First-principles data

1. Mg2LaZn2, (100) film, about 9 Å thick (on the ordered crystal's own axes): LDA+SOC work function 3.54 eV
2. PtCu4 in I4/mmm, (110) surface, 7.7 Å film: r²SCAN work function 4.93 eV
3. V5Ti in Cmmm, (100)-oriented surface, film thickness 6.4 Å: HSE06 work function 5.00 eV
4. Al2Cu4Ag, slab model of the (100) surface, around 8 Å in thickness, indices relative to the ordered structure's axes, outermost Ag exchanged for Ni: PBEsol work function 4.33 eV
5. GaMn3, slab model of the (10-10) surface, roughly 9 angstroms thick: r²SCAN (remark: not the ground state; doubtful) work function 4.57 eV
6. PdTeSe in P21/m, (010)-oriented surface, film thickness 7.8 Å: HSE12s work function 4.81 eV
7. Co3Pd, (0001) film, about 8 Å thick, with W for the outermost Pd: mTASK (remark: doubtful) work function 4.55 eV
8. Sc2IrCoGa4 in Amm2, (010) surface, 8.1 Å film: BLYP work function 3.69 eV
9. OsBaF6 in R-3m, (11-20)-oriented surface, film thickness 3.8 Å: PBEsol work function 4.85 eV
10. ordered ScAs0.5Sb0.5 in P4/mmm, (110)-oriented surface, film thickness 11.2 Å: WC work function 4.45 eV
11. Ga5Mn2Ti in I4/mmm, (100)-oriented surface, film thickness 7.6 Å: PBEsol work function 4.50 eV
12. Mg3La4Co2 in P2/m, (110) surface, 9.9 Å film: HSE06 work function 2.79 eV